At the r²SCAN+rVV10 level, recoil-free γ-ray resonance absorption by antimony-121 in Sn5SbTe4 in I4/mmm shows a Sb Mössbauer shift δ (w.r.t. InSb) of -1.03 mm/s, a Sb quadrupole interaction eQV_zz of 4.47 mm/s, an antimony electric field gradient (Vzz) of -10.2 ×10²¹ V/m² and a ηQ(Sb) of 0.00. According to r2SCAN, the 121Sb Mössbauer spectrum of Pt15Zn4Sb in P4/mmm has a Sb Mössbauer shift δ (w.r.t. InSb) of -0.02 mm/s, a Sb quadrupole interaction eQV_zz of -2.76 mm/s, an antimony electric field gradient (Vzz) of 6.29 ×10²¹ V/m² and a ηQ(Sb) of 0.00.